Q: What does a collision-limit estimate on PBE0-D3(BJ) with Lindemann falloff give for the gas-phase reaction CH3CH(OH)CH2NCH2 → CH3CHOH + CH2NCH2 (remark: not checked against measurements)?
A: The upper-limit log10 k (k in s⁻¹) at 300 °C with 100 Pa of N<sub>2</sub> as bath gas is -6.7.

Task: estimate the LAK on r2SCAN geometries result for an O atom (bonded to 2 Ga and 1 Zn at 1.79 to 2.05 Å) in gallium zinc oxide (amorphous, 5 Ga per 1 Zn) (pristine, quenched model 2) (remark: such values missed their lab check; a learned potential made the glass).
Answer: electric quadrupole coupling constant C_Q of the O-17 nucleus 4.96 MHz

Q: What does PBEsol + defect scattering theory give for the Ru<sub>Cu</sub> defect in CuAl (No. 12) (Cu 4i site having Al as its 1NN at 2.38 Å, cell setting with β = 125°) (remark: not checked against measurements)?
A: The direction-averaged residual resistivity per atomic percent in the dilute limit is 12.1 μΩ cm per at.%.

Task: estimate the PBEsol result for yttrium-doped GaN, hexagonal BN-like polymorph with planarity enforced, 33.3% cation-site doping (epitaxially strained to the (0001) plane of the wurtzite phase at +2% biaxial strain, single Ga<sub>32</sub>Y<sub>16</sub>N<sub>48</sub> SQS) (remark: the same calculation in HSE06 missed its lab check).
Answer: calculated electronic band gap (counting any defect levels) 1.30 eV

Q: What does r2SCAN give for the 14 O atoms (those within 4 Å of the defect) at an O vacancy holding one H (charge +1; as H on metal; the missing O was bonded to 3 Ga; nearest metals Ga at 2.0 Å, Ga at 2.2 Å, Ga at 2.7 Å, Ga at 3.0 Å and Ga at 3.3 Å) in indium gallium oxide (amorphous, 1 In per 5 Ga) (remark: not checked against measurements; a learned potential made the glass; includes a lasting rearrangement of the glass; without the cell's charged background, about 0.2 eV higher per unit of positive charge)?
A: The mean O 1s ΔBE (initial state, same atoms, defective minus defect-free) is 0.33 eV.

Task: estimate the r2SCAN-D4//PBE0-D3(BJ) result for the gas-phase reaction HMe-amd → CH3NC(CH3)NH + CH3 (HMe-amd: N,N'-dimethylacetamidine) (remark: not checked against measurements).
Answer: enthalpy of reaction at 298 K 297.1 kJ/mol

Task: estimate the HSE06-D3(BJ)//r2SCAN+rVV10 result for the etch step (*O)3SiH + HF(g) + H2O(g) → (*O)3SiF + H2(g) + H2O(g) (HF replacing H, with H2O as the proton's relay) on α-cristobalite SiO2(101) with 4.9 single silanols per nm² (1.63 nm² cell) (remark: r2SCAN+rVV10 missed its lab check on barriers).
Answer: activation energy E<sub>a</sub> with respect to the adsorbed reactant state 1.43 eV, TS energy relative to isolated reactants 0.14 eV and energy barrier for the back reaction from the adsorbed product complex 2.19 eV

Q: What does rev-vdW-DF2 give for the elementary step cyclo[C(CC)CHCHC(CH)CHCH]* + O* -> cyclo[C(C)CHCHC(CC)CHCH]* + OH* on the Ru(0001) surface (remark: not checked against measurements)?
A: The reaction energy relative to isolated adsorbed species, without coadsorbate interactions is 0.53 eV.

Q: What does detailed balance with unit sticking on RPBE//rev-vdW-DF2 give for adsorbed H<sub>2</sub> on the Mo–Si-terminated t-MoSi<sub>2</sub>(110) surface (t = tetragonal) (remark: the same calculation in rev-vdW-DF2 missed its lab check on binding energies)?
A: The log10 k<sub>des</sub> (s⁻¹) at 200 °C is 11.1, the log10 k<sub>des</sub> (s⁻¹) at 300 °C is 11.6 and the log10 k<sub>des</sub> (s⁻¹) at 400 °C is 12.0.

Q: What does ωB97M-V//r2SCAN+rVV10 give for the reaction H* + H* → H2(g) (recombinative desorption) at two neighbouring top atoms (B-H and Ga-H) on H-covered (0001) surface of GaN (θ(H) = 3/4, in-plane cell area 1.05 nm²) (remark: r2SCAN+rVV10 missed its lab check on barriers)?
A: The ΔE‡ is 2.45 eV and the reverse barrier height with respect to the products in their adsorbed state is 0.78 eV.

Task: estimate the r2SCAN+rVV10//rev-vdW-DF2 result for cleavage of hydrogen from surface-bound (CH<sub>3</sub>)<sub>3</sub>CNH<sub>2</sub>, with (CH<sub>3</sub>)<sub>3</sub>CNH and H both staying adsorbed, on tetragonal WSi<sub>2</sub>(112) terminated by silicon (remark: not checked against measurements).
Answer: reaction energy relative to isolated adsorbed species, without coadsorbate interactions -0.47 eV

Task: estimate the r2SCAN ΔSCF on r2SCAN+rVV10 geometries result for a surface Al atom (bonded to 2 Ni and Al, and to 2 F and Cl of the adsorbate; 1.5 Å above the adsorbate-free surface's top heavy atom) beside reacted ClF3 (split into Cl (on Al and Ni) and 3 × F (on Al)) on clean NiAl(110) surface (at a coverage of 1.08/nm²) (remark: its lab check passed, but had no case like this; its calibration, in a metal, may not carry over; other products may be lower).
Answer: aluminum 2p3/2 electron binding energy below the Fermi level after calibration against a single experimental peak 73.62 eV

Q: What does r2SCAN give for B2 MgAg?
A: The cell parameter a is 3.3033 Å.
Measurements on it find a = 3.305 Å (CsCl type (B2)).

Q: What does rev-vdW-DF2 give for the bond scission of adsorbed Ru(CO)<sub>4</sub> that gives Ru(CO)<sub>3</sub>* and CO* on the Al-terminated (100) surface of RuAl (remark: this method puts whole depositions too far uphill)?
A: The reaction energy relative to isolated adsorbed species, without coadsorbate interactions is -0.68 eV.

Q: What does r2SCAN+rVV10 on r2SCAN geometries give for an interstitial Ru in OSG (SiCOH) (a quarter of bridging linkages CH<sub>2</sub>) (averaged over the lowest-energy site in each cell) (remark: not checked against measurements; the glass is a bond-switching model)?
A: The charge-state transition level (2+/1+) referenced to the VBM is 0.33 eV, the charge-state transition level (1+/0) referenced to the VBM is 2.00 eV and the charge-state transition level (0/1−) referenced to the VBM is 3.89 eV.

Task: estimate the r2SCAN+rVV10//rev-vdW-DF2 result for the reaction Ir(EtCp)(chd)* → Ir(cyclo[CH2CHCHCHCHCH])(EtCp)* + H* on Ir(211) (chd: 1,3-cyclohexadiene) (remark: this method puts whole depositions too far uphill).
Answer: reaction energy relative to isolated adsorbed species, without coadsorbate interactions -1.50 eV

Task: estimate the a collision-limit estimate on r2SCAN-D4//PBE0-D3(BJ) result for the gas-phase reaction BiH2Cl → BiH2 + Cl (remark: not checked against measurements).
Answer: log10(k∞,max/s⁻¹) at 200 °C -16.9, log10(k∞,max/s⁻¹) at 300 °C -11.2 and log10(k∞,max/s⁻¹) at 400 °C -7.2

Task: estimate the ωB97M-V/SMD//B3LYP-D4 result for Si–C bond scission in Si(OH)F<sub>2</sub>-CH<sub>3</sub>, a molecular model of low-k organosilicate glass, via acidic hydrolysis with H<sub>3</sub>O⁺ in water (with 3 extra explicit water molecules and 1 M etchant, via an associative route) (remark: this method missed its lab check; in ωB97M-V/SMD it lies below a neighboring minimum, so is no barrier from that side; probably too high, as the hydronium must stay beside the bond).
Answer: first transition-state free energy with respect to infinitely separated reactants (silicon–oxygen bond formation and hydrogen transfer, 25 °C) 67.4 kJ/mol

Q: What does r2SCAN+rVV10 give for Sb on Sn's site in free-standing monolayer SnSe (puckered)?
A: The ground-state charge for electron chemical potential at midgap is 1 e.

Q: What does HISS + one-dimensional multiphonon theory with HSE06 coupling give for the H<sub>i</sub> defect in cubic diamond (C) (total magnetization (μB): 0 for q = +1, 1 for q = 0) (remark: from an extrapolated curve; other routes probably dominate; such values missed their lab check badly, and real capture can be far faster)?
A: The direct multiphonon electron capture cross-section at 300 K, charge state +1 is 8.6e-22 cm².

Q: What does r2SCAN on HSE06 geometries give for a Zn<sub>Si</sub>-Ge<sub>Si</sub> pair in Si (charge -1, spin 1/2, about Cs symmetry, nucleus: Si with 4 Si at 2.36 Å, 5.91 Å from the atom with the most spin, mean of 2 alike) (remark: sensitive to the k-mesh; the isotropic part lacks core polarization)?
A: The isotropic hyperfine constant a(²⁹Si) is -8.09 MHz and the anisotropic HF interaction constant b for ²⁹Si (defined by A∥ = a + 2b) is -1.87 MHz.

Q: What does optB88-vdW//rev-vdW-DF2 give for the bond scission of adsorbed MoO(OH)Cl<sub>2</sub> that gives MoOCl<sub>2</sub>* and OH* on the Si-terminated (110) surface of Mo<sub>3</sub>Si (remark: this method puts whole depositions too far uphill)?
A: The reaction energy relative to isolated adsorbed species, without coadsorbate interactions is -0.01 eV.

Task: estimate the LAK on r2SCAN geometries result for a Zn atom (bonded to 4 O; 3.52 Å from the defect) at interstitial H (charge +1; as a hydroxyl; nearest metals Zn at 2.5 Å, Zn at 2.7 Å, In at 2.7 Å, Zn at 2.7 Å and Ga at 2.8 Å) in amorphous oxide with a metal composition of In:Ga:Zn = 1:3:6 (remark: such values missed their lab check; a learned potential made the glass; includes a lasting rearrangement of the glass).
Answer: ⁶⁷Zn C_Q -29.5 MHz

Q: What does r2SCAN-D4//ωB97X-D3(BJ) give for the gas-phase ion-pair formation e⁻ + NiO(OH) → Ni(OH)⁺ + O⁻ + e⁻ (remark: not checked against measurements)?
A: The thermodynamic threshold (T = 0 K) is 11.23 eV.

Q: What does PBE0-D3(BJ)/SMD//B3LYP-D4 give for the aqueous cleavage of the Si-N bond of Si(NH2)2F-NHSiH3 (a cluster model of silicon nitride) by HF2⁻ (1 further explicit water, etchant at 1 mol/L, associative path) (remark: this method missed its lab check; the change with temperature is unreliable; probably overstates the barrier, as another protonated group would leave first; with so few waters the separated reactants lie too high, so the etchant seems too reactive; ωB97M-V's Si-N barriers are far below those from measured etch rates)?
A: The common logarithm of the transition-state theory (TST) rate per bond per second in 1 molar etchant at 80 °C is 4.6.

Q: What does HSE06 on r2SCAN geometries give for the inversion domain boundary of the type IDB* on (10-10) in InP (No. 186) (repeat distance 29 Å) (remark: not checked against measurements; a shift away from the gap comes only from the repetition)?
A: The calculated narrowing of the energy gap E<sub>g</sub> is -0.033 eV, the ΔE<sub>VBM</sub> (E<sub>VBM</sub> minus that of the perfect crystal) is -0.010 eV and the conduction band offset relative to the perfect crystal (positive upward) is 0.023 eV.

Q: What does ωB97M-V/SMD//B3LYP-D4 give for the reaction of the silicon oxynitride model cluster Si(NH<sub>2</sub>)<sub>3</sub>-OSiH<sub>3</sub> with HF and H<sub>3</sub>O⁺ in water to break the Si–O bond (1 M pre-complexed etchant, +3 explicit H2O, associative route) (remark: this method missed its lab check; probably overstates the barrier, as another protonated group would leave first)?
A: The largest free energy barrier at 25 °C measured from the reactants or any preceding on- or off-pathway minimum is 98.0 kJ/mol and the log10 of the pseudo-first-order Eyring rate constant per bond in s⁻¹ at 25 °C and 1 mol/L preassociated etchant is -4.4.

Task: estimate the r2SCAN ΔSCF on r2SCAN+rVV10 geometries result for an O atom (in C2H6AlO3; bonded to 2 O) of the adsorbed product of the step O-AlMe2* + O3 → O-AlMe(OOOMe)* (earlier: AlMe3 monomer binds at O-H and loses Me as CH4) on hydroxylated α-Al<sub>2</sub>O<sub>3</sub> (0001) facet with bridge-bonded OH at a surface concentration of 15.3/nm² (at a coverage of 0.73/nm²) (remark: its lab check passed, but had no case like this; the product may have lower forms).
Answer: initial-state part of BE(O 1s) − BE(substrate O 1s) 4.07 eV

Q: What does r2SCAN give for an O<sub>i</sub>-P<sub>C</sub> pair in 4H-SiC (No. 186) (4H polytype, charge -1, on the C site with 4 Si at 1.89 Å, atom: P with 4 Si at 2.14 to 2.19 Å, part of the defect)?
A: The net Bader charge on P in the ground state is -2.03 e.

Task: estimate the PBEsol ΔSCF on r2SCAN geometries result for F on O's site next to N on O's site in HfZrO4 (Pc) (polar orthorhombic phase, Hf and Zr in alternate (001) planes, charge +2, on the O site with 2 Hf at 2.04 to 2.13 Å and 1 Zr at 2.17 Å and the O site with 2 Zr at 2.04 to 2.16 Å and 1 Hf at 2.13 Å, atom: Zr with 5 O at 2.04 to 2.12 Å, 1 N at 2.17 Å and 1 F at 2.38 Å, 2.2 Å from the defect) (remark: such values missed their lab check, which had only other elements).
Answer: Zr 3d core-electron binding energy shift (ΔCEBE) relative to the pristine lattice 0.12 eV

Q: What does transition-state theory on r2SCAN+rVV10 give for the reaction [C5H7O2]* + HfCp2Cl2 → Cl* + [C5H7O2]Hf(C5H5)2Cl (HfCp2Cl2 = dichlorobis(cyclopentadienyl)hafnium) at a full inhibitor layer of acetylacetone (enol) (bound by Hacac + NH2* → C5H7O2* + NH3; 3.4 per nm²) on amorphous Si<sub>3</sub>N<sub>4</sub>, surface groups: 4.3 NH<sub>2</sub>/nm² + 4.3 NH/nm² (1.16 nm² periodic slab, gas held at 10 Pa) (remark: not checked against measurements; from a constrained structure, not a true saddle; its edge-sharing tetrahedra may be unusually reactive; one patch of a glass that a learned potential made; the slab has a lower form; with estimated vibrations)?
A: The Arrhenius activation energy at 250 °C, relative to the adsorbed state is 5.72 eV, the log10 of the prefactor of the reaction from the adsorbed state in s⁻¹ at 250 °C is 11.3, the log10[k(250 °C)/s⁻¹] for the adsorbed precursor state reacting is -43.7 and the lg of the reactive collision probability at the surface at 250 °C is -55.4.

Task: estimate the r2SCAN+rVV10 result for the reaction BH3 → BH2* + H* (dissociative adsorption) on TiN(100) clean surface (1.16 nm² supercell).
Answer: d(B–H) at the TS (bond cleaved) 3.29 Å and lower bound on the TS imaginary frequency 222 cm^-1